First-principles data

monoclinic FeVSb2O8 [P2]; r²SCAN+U (remark: the magnetic order is undecided); largest site-resolved magnetic moment: 3.92 μ_B; saturation magnetization: 0.27 T; energy by which FM order is favored over the best competing order: -92 meV per magnetic atom